{"compound": "gaseous Al(CF3)Cl2", "method": "PBE0-D3(BJ)", "dipole moment [D]": 1.18, "HOMO energy [eV]": -9.38, "theoretical HOMO-LUMO gap [eV]": 7.57, "zero-point energy [kJ/mol]": 44.4, "standard entropy at 298 K [J/(mol K)]": 394, "harmonic wavenumber of the strongest infrared band [cm-1]": 1085}
{"compound": "the reaction CCCC* → 2 C2* on Ru(0001)", "method": "harmonic transition-state theory on RPBE//rev-vdW-DF2", "remark": "the barrier may be too low, as DFT didn't follow the whole path", "log10 of the forward rate constant in s⁻¹ (200 °C)": -0.5, "log10 of the forward rate constant in s⁻¹ (300 °C)": 1.8, "log10 of the forward rate constant in s⁻¹ (400 °C)": 3.5, "log10 of the backward rate constant in s⁻¹ (300 °C, per site at unit coverages)": 0.4}
{"compound": "zinc-blende GaAs", "system": "Y_{Ga} center, using elemental reference phases for the atomic chemical potentials", "method": "rev-vdW-DF2 with HSE06 band edges", "remark": "not checked against measurements", "formation energy with Fermi level in mid gap [eV]": -0.05, "most stable charge with Fermi level in mid gap [e]": 0.00}
{"compound": "Al", "space_group": "Fm-3m, No. 225", "system": "cleavage along a (111) plane doped with Ge at Al sites, germanium sheet concentration 3.63/nm², equivalent to 1 in every 4 primitive planar cells, neutral supercell, split at an interlayer distance of 2.30 Å", "method": "r2SCAN meta-GGA", "traction (at a rigid opening of 0.25 Å) [GPa]": 9.65, "traction (at a rigid opening of 0.45 Å) [GPa]": 11.7, "traction (at a rigid opening of 0.65 Å) [GPa]": 10.9, "traction (at a rigid opening of 0.9 Å) [GPa]": 8.77, "traction (at a rigid opening of 1.4 Å) [GPa]": 5.21, "traction (at a rigid opening of 2.2 Å) [GPa]": 2.27}
{"compound": "Hf(NMe2)4 adsorbed on a free monolayer of h-BN", "system": "molecular adsorption, coverage 0.74 nm⁻²", "method": "rev-vdW-DF2//r2SCAN+rVV10", "remark": "not checked against measurements", "adsorption energy (negative if bound) [eV]": -0.58}
{"compound": "LaNiBN", "space_group": "P4/nmm", "system": "r2SCAN structure", "method": "LAK + Boltzmann transport with a constant mean free path", "remark": "the same calculation in r2SCAN missed its lab check", "apparent carrier density from the size of the mean Hall coefficient at 295 K [×10²² cm⁻³]": 3.59, "Hall mobility at 295 K per nm of mean free path [cm²/(V s)]": 1.40}
{"compound": "polar orthorhombic (Pca21) Hf0.5Zr0.5O2 with S on 3.12% of the anion sites", "system": "zero stress, single Hf16Zr16O62S2 SQS, single domain, axis 1 ∥ long axis, axis 3 ∥ P (fluorite reference)", "method": "DFT-LDA", "remark": "not checked against measurements", "elastic constant C44 [GPa]": 79, "elastic constant C55 [GPa]": 97, "elastic constant C66 [GPa]": 134}
{"compound": "gas-phase reaction Cu(acac)2 → Cu(CH3C(O)CHCO)(acac) + CH3", "system": "acac: acetylacetonate", "method": "ωB97M-V//PBE0-D3(BJ)", "remark": "not checked against measurements", "reaction enthalpy at 298 K [kJ/mol]": 323.3}